Computed values

hexagonal La<sub>6</sub>RhAl<sub>2</sub> [P-62m]
functional: r2SCAN meta-GGA
average Bader volume of La: 28.7 Å^3
average Bader volume of Rh: 28.8 Å^3
average Bader volume of Al: 35.0 Å^3

Ir2ZnSn [I4/mmm]
functional: r2SCAN meta-GGA
bare intraband plasma frequency ħω_p: 6.68 eV
smallest principal Drude plasma energy ħω_p: 5.95 eV
lowest plasmon energy: 19.77 eV
−ε′/ε″ (633 nm): 0.02
percentage of solar radiation absorbed by an opaque slab: 41 %
visible light transmittance of a 10 nm film: 35 %

monoclinic YB<sub>5</sub>O<sub>9</sub> [P2<sub>1</sub>/c]
functional: r2SCAN meta-GGA
CBM effective mass: 4.20 m_0

orthorhombic BaSrCuGe<sub>2</sub>Si [Fmmm]
functional: r2SCAN meta-GGA
V<sub>zz</sub> at the Ba nucleus: 3.71 ×10²¹ V/m²
asymmetry parameter η of the Ba EFG tensor: 0.68
magnitude of the Ba quadrupole coupling constant: 21.2 MHz
highest zero-field quadrupole resonance frequency of the Ba nuclei: 11.4 MHz
V<sub>zz</sub> at the Sr nucleus: -1.63 ×10²¹ V/m²
asymmetry parameter η of the Sr EFG tensor: 0.02